crystal, space group, case, theory, remark, result
intermetallic VAl3, "I4/mmm, no. 139", "D022 structure, in tension along [001], other stresses relaxed", r2SCAN meta-GGA, "run without spin, though a magnetic state lies lower at the highest stress; past the first instability in r2SCAN", transverse strain perpendicular to the loading direction and to [100] at 32.5% tensile strain -1.8 %
W, "Im-3m, no. 229", "ordered alloy with antimony at a site fraction x = 1/16 on the tungsten sublattice, neutral W15Sb cell of symmetry Pm-3m, in tension along [100], other stresses relaxed", r2SCAN meta-GGA, -, transverse strain perpendicular to the loading direction and to [010] at 1% tensile strain -0.3 %; transverse strain perpendicular to the loading direction and to [010] at 2.5% tensile strain -0.8 %; transverse strain perpendicular to the loading direction and to [010] at 5% tensile strain -1.5 %; transverse strain perpendicular to the loading direction and to [010] at 7.5% tensile strain -2.3 %; transverse strain perpendicular to the loading direction and to [010] at 10% tensile strain -3.1 %; transverse strain perpendicular to the loading direction and to [010] at 12.5% tensile strain -3.9 %
Ru, Fm-3m, "in compression along [100], other stresses relaxed", r2SCAN meta-GGA, "run without spin, though a magnetic state lies lower at the highest stress", lateral strain ε_lat parallel to [010] at 0.8% axial shortening 0.3 %; lateral strain ε_lat parallel to [010] at 2% axial shortening 0.7 %; lateral strain ε_lat parallel to [010] at 4% axial shortening 1.4 %; lateral strain ε_lat parallel to [010] at 6% axial shortening 2.1 %; lateral strain ε_lat parallel to [010] at 8% axial shortening 2.9 %